Simulation summary

1. unsaturated bond on a Ga atom bonded to three As atoms, close to the interface of Al2O3 on In0.5Ga0.5As(110), 0.8 Å into the In0.5Ga0.5As from interface 2, the lower (110) face of In0.5Ga0.5As against Al2O3, total charge 0, reaction: Ga-H → H in one of that atom's back bonds: DFT-r2SCAN (remark: one path at one site in one model; the bonds that change differ from those named; not checked against measurements) forward barrier 1.43 eV, reverse barrier 0.37 eV, reaction energy (final less initial state) 1.06 eV
2. unsaturated bond on a Si atom bonded to three other Si atoms, close to the interface of SiO2 on Si(001), 0.7 Å into the Si from interface 2, total charge 0, reaction: Si-F + H2O → Si-OH + HF: r2SCAN+rVV10 (remark: one path at one site in one model; not checked against measurements) forward barrier 1.13 eV, reverse barrier 0.88 eV, reaction energy (final less initial state) 0.25 eV
3. a Si dangling bond (backed by three Si) near the interface of HfSiO4 on Si(001), 0.6 Å into the Si from interface 1, the upper (001) face of Si against HfSiO4, total charge 0, reaction: among the atoms of Si• + HCl, a step that breaks Cl-H and forms Si-H: RPBE (remark: one path at one site in one model; a more direct path may be much lower; not checked against measurements) forward barrier 0.02 eV
4. a-La2O3/a-SiO2 interface with a nearby oxygen vacancy, 0.8 Å into the amorphous La2O3 from interface 2, total charge +1, reaction: H in the O vacancy → the vacancy + H on a nearby anion: HISS (remark: one path at one site in one model; not checked against measurements) forward barrier 1.62 eV, reverse barrier 0.59 eV, reaction energy (final less initial state) 1.03 eV
5. regular Si–Si bond near the relaxed Si0.5Ge0.5(001)/SiO2 interface, 0.7 Å into the Si0.5Ge0.5 from interface 2, total charge 0, reaction: Si-Si + HF → Si-F + H-Si: RPBE (remark: one path at one site in one model; not checked against measurements) forward barrier 1.39 eV, reverse barrier 1.48 eV, reaction energy (final less initial state) -0.09 eV